Compound, System, Theory, Remark, Result
methyl-functionalized amorphous SiO2 (model of SiOCH) with 2.8 Si-CH3/nm² and 1.4 OH/nm², "reaction C8H18O3P* + H* → OctPO3H2 at a full inhibitor layer of octylphosphonic acid (bound by OctPO3H2 + OH* → PC8H18O3* + H2O; 0.7 per nm²), surface cell area 1.45 nm²", HSE06-D3(BJ)//r2SCAN+rVV10, r2SCAN+rVV10 missed its lab check on layers' densities and losses; crowded by its periodic images; one patch of a glass that a learned potential made; the products lie above the transition state; the saddle may be that of another motion; the slab may have a lower form, kinetic barrier 0.91 eV
"Si(100)-(2×1), with one H on each dimer atom", "etch step (*Si)2(*SiH)SiF + HCl(g) → (*Si)2SiClF + *SiH2 (HCl breaking the Si-Si dimer bond), 1.18 nm² cell", RPBE//r2SCAN+rVV10, r2SCAN+rVV10 missed its lab check on barriers, "activation energy from the adsorbed state 1.52 eV; ETS relative to the separated reactants 1.55 eV; reverse reaction barrier 2.00 eV; effective activation energy Ea,eff (largest uphill climb from any state to a later one) 1.55 eV"
β-Si3N4(0001) surface with 6.0 NH2/nm² and 6.0 NH/nm², "reaction N-H* + Si2H6 → N-SiH3* + SiH4 (first ligand exchange), 1.50 nm² supercell", ωB97M-V//r2SCAN+rVV10, r2SCAN+rVV10 missed its lab check on barriers, "activation energy from the adsorbed state 1.43 eV; TS energy vs. separated reactants 1.01 eV; reverse reaction barrier relative to the adsorbed product state 2.08 eV; overall activation energy, largest rise from any state to a later one, with desorption included 1.43 eV"
otherwise H-terminated 4H-SiC(0001), "reaction BH2* → BH* + H* (decomposition of an adsorbed fragment; the group's H moves to a surface Si atom that is two bonds from its site) at two neighbouring top atoms (Si-BH2 and bare Si), 0.98 nm² supercell", RPBE//r2SCAN+rVV10, r2SCAN+rVV10 missed its lab check on barriers, "activation energy barrier (Ea) 0.68 eV; Ea,rev 0.11 eV"
H-terminated Si(001)-(2×1) under −3.0% biaxial strain, "reaction Sn (second layer) + Si (top layer) → Sn (top layer) + Si (second layer) (direct exchange between the top two layers; the two bonded atoms swap places directly, with no adatom or vacancy to help), 2.22 nm² supercell", RPBE//r2SCAN+rVV10, not checked against measurements, "activation energy barrier (Ea) 2.15 eV; Ea,rev 2.28 eV"
a-TiO2 slab with 4.1 surface OH per nm², "reaction O-H* + Si(nPr)(OMe)3 → O-Si(nPr)(OMe)2* + MeOH (Si(nPr)(OMe)3 = trimethoxy(propyl)silane), surface cell area 1.46 nm²", HSE06-D3(BJ)//r2SCAN+rVV10, r2SCAN+rVV10 missed its lab check on barriers; one patch of a glass that a learned potential made; the saddle covers only part of the step; the saddle may be that of another motion, activation barrier from the adsorbed state 0.58 eV; apparent activation energy relative to the separated reactants -0.90 eV
Ge(100)-(2×1):F with one F per dimer atom, "etch step (*Ge)2(*GeF)GeF + HF(g) → (*Ge)2GeF2 + *GeHF (HF breaking the Ge-Ge dimer bond), cell area 1.28 nm²", HSE06-D3(BJ)//r2SCAN+rVV10, r2SCAN+rVV10 missed its lab check on barriers, "activation energy from the adsorbed state 1.29 eV; ETS (relative to separated reactants) 0.94 eV; Ea,rev 1.63 eV"
α-AlF3(01-12) at its sixfold site, "ligand transfer F* + SiCl4 → Cl* + SiFCl3, which hands Cl to a top Al atom (originally bonded to 6 F), 1.92 nm² cell", HSE06-D3(BJ)//r2SCAN+rVV10, r2SCAN+rVV10 missed its lab check on barriers; a higher saddle may lie on the way; the barrier may be largely the molecule's release from another site; the saddle may be that of another motion, "activation energy from the adsorbed state 0.89 eV; ETS relative to the separated reactants 0.25 eV; activation energy of the reverse reaction, measured from the adsorbed products 1.43 eV; overall energy barrier, desorption included (largest energy rise from any state to any later state) 1.00 eV"